| Formula | Case | Theory | Remark | Result |
|---|---|---|---|---|
| Al(CH2CHCH2)I2/NiAl(100) (Al-terminated) | - | rev-vdW-DF2 | - | zero-point energy change on adsorption -0.03 eV; net Bader charge on the adsorbate -2.44 e; work function change on adsorption (one adsorbate per 1.0 nm²) 0.01 eV; highest harmonic wavenumber of the adsorbate 2964 cm-1 |
| H2O adsorbed on Si/Ti-terminated Ti5Si3(0001) | - | rev-vdW-DF2 | the program warned about an electronic state | zero-point energy change on adsorption 0.08 eV; net Bader charge on the adsorbate 0.00 e; work function change on adsorption (one adsorbate per 1.44 nm²) -0.42 eV; highest harmonic wavenumber of the adsorbate 3665 cm-1 |
| HF adsorbate on D0₂₃-type ZrAl3(110), Al termination | - | rev-vdW-DF2 | some starts fell apart, so it may be short-lived | zero-point energy change on adsorption 0.02 eV; net Bader charge on the adsorbate -0.18 e; work function change on adsorption (one adsorbate per 1.47 nm²) 0.07 eV; highest harmonic wavenumber of the adsorbate 3046 cm-1 |
| AlH3(N(CH3)3) surface species on Pt(111) | - | rev-vdW-DF2 | - | zero-point energy change on adsorption -0.07 eV; net Bader charge on the adsorbate 0.12 e; work function change on adsorption (one adsorbate per 1.29 nm²) 0.56 eV; highest harmonic wavenumber of the adsorbate 3058 cm-1 |
| Al(N(CH3)2)2(iPr-amd) adsorbed on Al/Cu-terminated η2-CuAl(001) (axes b < c < a) | iPr-amd: N,N'-diisopropylacetamidinate | rev-vdW-DF2 | - | zero-point energy change on adsorption 0.09 eV; net Bader charge on the adsorbate -0.40 e; work function change on adsorption (one adsorbate per 1.48 nm²) -1.37 eV; highest harmonic wavenumber of the adsorbate 3083 cm-1 |
| 1,3-cyclohexadiene adsorbed on Rh(100) | chd: 1,3-cyclohexadiene | rev-vdW-DF2 | - | zero-point energy change on adsorption -0.03 eV; net Bader charge on the adsorbate -0.11 e; work function change on adsorption (one adsorbate per 1.16 nm²) -0.88 eV; highest harmonic wavenumber of the adsorbate 3056 cm-1 |
| Mo(CH2CHCH2)Cp(CO)2 adsorbed on Mo(111) | - | rev-vdW-DF2 | some starts fell apart, so it may be short-lived | zero-point energy change on adsorption -0.18 eV; work function change on adsorption (one adsorbate per 1.55 nm²) -0.45 eV |